Formula  Symmetry  Theory  Distance to the next valence band [eV]
CrMo2Si6  No. 21  DFT-r2SCAN  1.01
LiMoO6As  No. 4  DFT-r2SCAN  0.03
CsBa2YBr8  P2/m  r2SCAN+rVV10  0.16
Pd3CaBa2O6  No. 69  DFT-r2SCAN  0.13
ZrSr2Li2S5  No. 12  DFT-r2SCAN  0.15
ScK3Ge2O7  No. 194  DFT-r2SCAN  0.00
MoZnO4  No. 14  DFT-r2SCAN  0.00
C13H16N2O2S  No. 2  r2SCAN+rVV10  0.01
Ba2GaSbO6  Fm-3m  DFT-r2SCAN  0.00
CsVO2(SO4)  Pbcm  DFT-r2SCAN  0.00
Ga6B5O15F3  No. 176  DFT-r2SCAN  0.00
KLaTe2  R-3m  r2SCAN+rVV10  0.00
TaYO4  No. 36  DFT-r2SCAN  0.00
LaMoN3  C2/c  DFT-r2SCAN  0.00
Y2Pd2O7  Fd-3m  DFT-r2SCAN  0.00
Ir2Ra3H12  No. 164  DFT-r2SCAN  0.00
hcp Xe  -  r2SCAN+rVV10  0.00
calcium vanadate fluorapatite (V3Ca5O12F)  -  DFT-r2SCAN  0.00
Na3Y2AcS6  C2/m  DFT-r2SCAN  0.00
ScCd2CsBr8  No. 12  r2SCAN+rVV10  0.19
Sr2GeAs2  No. 14  r2SCAN+rVV10  0.00
Ga2Sr2SiO7  No. 4  DFT-r2SCAN  0.00
Sn6TaOF15  Cc  DFT-r2SCAN  0.06
C12H6Br2Cu2FeN8  No. 15  r2SCAN+rVV10  0.04
Ba2B2O5  No. 2  DFT-r2SCAN  0.01
ScDy3Rb4Se8  No. 166  r2SCAN+rVV10  0.00
PaBaRbS4  No. 107  r2SCAN+rVV10  0.29
CsNaAl2Br8  R-3  r2SCAN+rVV10  0.00
C8H10CdClN5O2S2  No. 4  r2SCAN+rVV10  0.00
KTaSiO5  C2/c  DFT-r2SCAN  0.04
SnP7  P21/c  DFT-r2SCAN  0.10
hexagonal In2ZnS4  No. 186  r2SCAN+rVV10  0.00